| Crystal | System | Functional | Remark | Thermodynamic transition level ε(-1/-2) relative to the valence band maximum of amorphous ZrO2 [eV] |
|---|---|---|---|---|
| interstitial H atom in the vicinity of the a-ZrO2/a-Al2O3 interface | 4.2 Å deep in the amorphous ZrO2 measured from interface #2, number of bonds: 1 to O for charge +1 e, 2 to Zr for charge -2 e | DFT (r2SCAN) | one site in one model; one charge is only metastable; the glass itself may hold the carrier; the same calculation in HSE06 missed its lab check | 4.01 |